Simulation summary

Q: What does harmonic transition-state theory on rev-vdW-DF2 give for Si₂H₆* → 2 SiH₃* on Si-terminated TaSi₂(10-12) (remark: this method missed its lab check on barriers; it probably has a faster way to split; no saddle, as the path falls straight to the products)?
A: The base-10 logarithm of the per-site reverse rate constant in s⁻¹ at 300 °C and unit coverages is 7.2 and the log10 of the reactive sticking coefficient at 300 °C is 0.0.

Task: estimate the harmonic transition-state theory on rev-vdW-DF2 result for the dissociation of Mo((CH₃)₃CN)2* into Mo((CH₃)₃CN)* and (CH₃)₃CN* on Mo(110) (remark: this method missed its lab check on barriers; a bond is so stretched that an adsorbate may be little more than its pieces; a ligand is bound by another atom than usual; the saddle is mainly another motion than the bond's breaking).
Answer: base-10 logarithm of the per-site reverse rate constant in s⁻¹ at 300 °C and unit coverages 5.5

Q: What does harmonic transition-state theory on r2SCAN+rVV10//rev-vdW-DF2 give for the reaction Ru(chd)(CO)3* → Ru(CO)3* + chd* on Ru(10-11) (chd: 1,3-cyclohexadiene) (remark: the same calculation in rev-vdW-DF2 missed its lab check on barriers; a ligand is bound by another atom than usual; the saddle has no imaginary mode on a rigid slab; the barrier may be too low, as DFT didn't follow the whole path; an earlier saddle may be higher)?
A: The base-10 logarithm of the per-site reverse rate constant in s⁻¹ at 300 °C and unit coverages is 6.4.

Task: estimate the harmonic transition-state theory on rev-vdW-DF2 result for the conversion of H₂O* and I* into HI* and OH* over the silicon-terminated (10-11) facet of hexagonal MoSi₂ (remark: this method missed its lab check on barriers).
Answer: base-10 logarithm of the per-site reverse rate constant in s⁻¹ at 300 °C and unit coverages 10.1

Q: What does harmonic transition-state theory on RPBE//rev-vdW-DF2 give for CH₃CHCH* → CH₃CCH* + H* on the Al-terminated RuAl(100) surface (remark: the program warned about an electronic state)?
A: The base-10 logarithm of the per-site reverse rate constant in s⁻¹ at 300 °C and unit coverages is 3.6.

Task: estimate the harmonic transition-state theory on rev-vdW-DF2 result for the reaction AlH2(Me-amd)* → AlH(Me-amd)* + H* on Rh(111) (Me-amd: N,N'-dimethylacetamidinate) (remark: this method missed its lab check on barriers; the path may not begin at the reactant's pose; no saddle was found on the path).
Answer: base-10 logarithm of the per-site reverse rate constant in s⁻¹ at 300 °C and unit coverages 12.6 and log10 of the reactive sticking coefficient at 300 °C 0.0

Task: estimate the harmonic transition-state theory on RPBE//rev-vdW-DF2 result for the reaction SiH2Cl2* → SiH2Cl* + Cl* on Si-terminated IrSi(011) (axes b < a < c) (remark: no saddle was found on the path; further bonds break past the saddle).
Answer: base-10 logarithm of the per-site reverse rate constant in s⁻¹ at 300 °C and unit coverages 0.3 and log10 of the reactive sticking coefficient at 300 °C -5.3

Task: estimate the harmonic transition-state theory on optB88-vdW//rev-vdW-DF2 result for Ti(CH₃)Cl₂* → TiCl₂* + CH₃* on the Si-terminated C49-TiSi₂(021) surface (a < c < b) (remark: the same calculation in rev-vdW-DF2 missed its lab check on barriers).
Answer: base-10 logarithm of the per-site reverse rate constant in s⁻¹ at 300 °C and unit coverages 5.2

Q: What does harmonic transition-state theory on r2SCAN+rVV10//rev-vdW-DF2 give for the reaction CH2CHCHC* → CHCHCHC* + H* on Si-terminated tetragonal WSi2(112) (remark: the same calculation in rev-vdW-DF2 missed its lab check on barriers)?
A: The base-10 logarithm of the per-site reverse rate constant in s⁻¹ at 300 °C and unit coverages is 1.9.

Q: What does harmonic transition-state theory on r2SCAN+rVV10//rev-vdW-DF2 give for the surface step AlH(CH₃)₂I* + ScI₂* → Al(CH₃)₂I* + ScHI₂* on the Al/Sc-terminated (111) face of Al₃Sc (remark: the same calculation in rev-vdW-DF2 missed its lab check on barriers; the barrier may be too low, as DFT didn't follow the whole path)?
A: The base-10 logarithm of the per-site reverse rate constant in s⁻¹ at 300 °C and unit coverages is 11.4.

Task: estimate the harmonic transition-state theory on r2SCAN+rVV10//rev-vdW-DF2 result for the reaction AlCpI2* → AlCpI* + I* on Al/Co-terminated CoAl(110) (remark: the same calculation in rev-vdW-DF2 missed its lab check on barriers; close to its periodic image, so may depend on the cell's size; the barrier may be far too high, as the path may not begin at the reactant's lowest pose; no saddle was found on the path; the slab's lower magnetic state isn't used).
Answer: base-10 logarithm of the per-site reverse rate constant in s⁻¹ at 300 °C and unit coverages 8.0 and log10 of the reactive sticking coefficient at 300 °C 0.0

Q: What does harmonic transition-state theory on rev-vdW-DF2 give for the reaction Mo(N(CH3)2)(NH)* → Mo(HN(CH3)2)N* on Mo/N-terminated β-Mo2N(001) (remark: this method missed its lab check on barriers; the program warned about an electronic state)?
A: The base-10 logarithm of the reverse reaction rate constant in s⁻¹ at 300 °C is 1.9.